Calculated properties

gallium mononitride, Ru-on-Ga substitution, charge 0, spin 1/2, about Cs symmetry, nucleus: Ru with 4 N at 2.00 to 2.04 Å, part of the defect and with the most spin | r2SCAN on HSE06 geometries (remark: transition-metal guests' couplings missed their lab check; the orbital term is left out, and may be large) | isotropic ¹⁰¹Ru hyperfine coupling a 69.0 MHz | axial ¹⁰¹Ru hyperfine coupling b (A∥ = a + 2b) 21.9 MHz
4H-carborundum, Ru-on-Si substitution, 4H polytype, charge -1, spin 1/2, on the hexagonal site of Si, about Cs symmetry, nucleus: Ru with 4 C at 2.00 to 2.07 Å, part of the defect and with the most spin | PBEsol on HSE06 geometries (remark: transition-metal guests' couplings missed their lab check; the orbital term is left out, and may be large) | isotropic ¹⁰¹Ru hyperfine coupling a 7.38 MHz | axial ¹⁰¹Ru hyperfine coupling b (A∥ = a + 2b) -24.6 MHz